{"formula": "Ce-doped t-HfO₂ (P42/nmc, 6.25% Ce on cation sites)", "case": "clamped to the polar phase's (111) plane at +1% biaxial strain, in its own lowest orientation, one quasi-random Hf30Ce2O64 cell", "xc": "r2SCAN+rVV10", "remark": "not checked against measurements; the tetragonal cell is distorted, and is tetragonal only on average; the atoms moved further after the cell was relaxed, which leaves some stress", "ε∞ (mean)": 4.87}
{"formula": "HfO₂ in the P21/c phase with Ce/(total cations) = 12.5% and the dopants filling adjacent cation sheets one at a time perpendicular to the polar cell's a axis", "case": "stress-free, Hf28Ce4O64 cell", "xc": "r²SCAN", "remark": "not checked against measurements", "ε∞ (mean)": 4.82}
{"formula": "ZrO₂ in the polar orthorhombic Pca2_1 structure with La replacing 6.25% and Ge replacing 3.12% of the cations, charge-balanced by vacancies on 1.56% of the O sites", "case": "stress-free, one quasi-random Zr29La2GeO63 cell", "xc": "HSE", "remark": "not checked against measurements; the polar phase is strongly distorted", "ε∞ (mean)": 4.60}
{"formula": "tetragonal (P42/nmc) phase of ZrO₂ doped with La on 6.25% of cation sites, with 1.56% of the O sites vacant for charge compensation", "case": "clamped to the polar phase's (111) plane at 0% biaxial strain, in its own lowest orientation, one quasi-random Zr30La2O63 cell", "xc": "DFT-LDA", "remark": "not checked against measurements", "ε∞ (mean)": 5.52}
{"formula": "tetragonal (P42/nmc) phase of HfO₂ doped with Al on 12.5% of cation sites, with 3.12% of the O sites vacant for charge compensation", "case": "clamped to the polar phase's (111) plane at 0% biaxial strain, in its own lowest orientation, one quasi-random Hf28Al4O62 cell", "xc": "r2SCAN+rVV10", "remark": "not checked against measurements; the tetragonal cell is distorted, and is tetragonal only on average", "ε∞ (mean)": 4.47}
{"formula": "tetragonal (P42/nmc) ZrO2 with Zn on 6.25% of the cation sites and compensating vacancies on 3.12% of the O sites", "case": "stress-free, one quasi-random Zr30Zn2O62 cell", "xc": "GGA-PBEsol", "remark": "not checked against measurements", "ε∞ (mean)": 5.46}
{"formula": "(Al, Ta)-codoped t-Hf₀.₅Zr₀.₅O₂ (P42/nmc) with dopants on 3.12% and 3.12% of cation sites, respectively", "case": "stress-free, one quasi-random Hf15Zr15AlTaO64 cell", "xc": "HSE", "remark": "not checked against measurements; the tetragonal cell is distorted, and is tetragonal only on average; the cell is held, and may deform if free", "ε∞ (mean)": 4.55}
{"formula": "Sn-doped t-Hf₀.₅Zr₀.₅O₂ (P42/nmc, 6.25% Sn on cation sites)", "case": "clamped to the polar phase's (111) plane at 0% biaxial strain, in its own lowest orientation, one quasi-random Hf15Zr15Sn2O64 cell", "xc": "DFT-LDA", "remark": "not checked against measurements", "ε∞ (mean)": 5.38}
{"formula": "tetragonal (P42/nmc) phase of ZrO₂ doped with Cd on 9.38% of cation sites, with 4.69% of the O sites vacant for charge compensation", "case": "stress-free, one quasi-random Zr29Cd3O61 cell", "xc": "GGA-PBEsol", "remark": "not checked against measurements; the tetragonal cell is distorted, and is tetragonal only on average", "ε∞ (mean)": 5.48}
{"formula": "tetragonal (P42/nmc) phase of Hf₀.₅Zr₀.₅O₂ doped with La on 6.25% of cation sites, with 1.56% of the O sites vacant for charge compensation", "case": "clamped to the polar phase's (001) plane at -2% biaxial strain, in its own lowest orientation, one quasi-random Hf15Zr15La2O63 cell", "xc": "r²SCAN", "remark": "not checked against measurements", "ε∞ (mean)": 4.89}
{"formula": "HfO₂ with the monoclinic P21/c structure and dual cation substitution by Sc (12.5%) and Nb (12.5%)", "case": "stress-free, one quasi-random Hf24Sc4Nb4O64 cell", "xc": "DFT-LDA", "remark": "not checked against measurements", "ε∞ (mean)": 5.25}
{"formula": "Sc,F-codoped monoclinic ZrO₂ (P21/c) with Sc on 3.12% of cation sites and F on 1.56% of anion sites", "case": "stress-free, one quasi-random Zr31ScO63F cell", "xc": "r2SCAN+rVV10", "remark": "not checked against measurements", "ε∞ (mean)": 4.85}